According to drift-diffusion with the PBEsol/HSE06 barrier, TiC on 2.1 nm HfO2 and 0.7 nm SiO2, oxygen plane with 3 C, contact plane with 3 Hf and 1 Ta has a gate threshold voltage of 0.394 V and a sheet carrier concentration in the channel of 4.23 10¹²/cm².
At the r2SCAN, against HSE06's band edges level, interstitial H in BaCu2Te2 (Pnma) shows a donor CTL below the CB minimum of 1.03 eV, an acceptor level of interstitial hydrogen above the valence-band maximum of 0.43 eV and a deepest defect transition level, from the nearer of the VBM and CBM of 0.43 eV.
At the DFT-HSE06 level, β-strontium cyanamide shows a computed minimum direct band gap of 5.42 eV.
At the DFT-PBE level, Ir2ZnB2(1 0 1) (I4/mmm) shows an electron work function of 4.7 eV.
According to DFT-HSE06, PdAg2S (Cmcm) has a computed E_gap of 0.0 eV.
At the r2SCAN+rVV10 level, Hf2CuSb3(0 0 1) (P-4m2) shows an electron work function of 4.7 eV.
According to DFT-PBEsol, CdAl2Se2S2 (C2) has a magnetization M of 0.0 μB per atom.
According to DFT-r2SCAN, Hf2ZrB6 (P6/mmm) has a calculated density of 9.45 g/cm3, an E_hull (compound itself excluded from the hull) of 1 meV/atom, a cohesive energy of 7.24 eV per atom and a density of states at the Fermi level of 0.08 per eV per atom.
Experiment gives KTeF5 (Pbcm) a density of 3.54 g/cm³ (single crystal, X-ray density, single-crystal X-ray diffraction). At the DFT-r2SCAN level, potassium pentafluorotellurate (P4/nmm) shows a calculated density of 3.78 g/cm3 and a cohesive energy of 3.64 eV per atom.
At the DFT-r2SCAN level, Nd2Ni2Ga (Immm) (remark: 4f moments left out) shows a magnetization M of 0.0 μB per atom.
According to r2SCAN+rVV10, LiAg2TaS4 (I-42m) has a magnetization M of 0.0 μB per atom.
According to the study of a defect (r2SCAN+rVV10, against HSE06's band edges, with one trapped carrier's self-interaction removed), Se-site As in RbYSe2 (R-3m) has an E_form (mid-gap Fermi level, growth conditions favoring the defect) of 0.92 eV, an energy of the luminescence band maximum of 1.17 eV and a classical capture barrier of 0.78 eV.
At the DFT-PBE level, CaAuAs (P6_3/mmc) shows a calculated density of 7.53 g/cm3, an E_hull (compound itself excluded from the hull) of -117 meV/atom, a cohesive energy of 3.52 eV per atom and a density of states at the Fermi level of 0.04 per eV per atom.
According to DFT-r2SCAN, Ca2PrMg4Ge4 (Immm) has a cell volume per atom of 23 Å3/atom.
At the DFT-HSE06 level, La2AsO2 (P-1) shows a computed minimum direct band gap of 1.41 eV.
According to DFT-r2SCAN, ThRu2Si2 (I4/mmm) has a calculated density of 9.44 g/cm3, a cohesive energy of 6.57 eV per atom and a density of states at the Fermi level of 0.45 per eV per atom.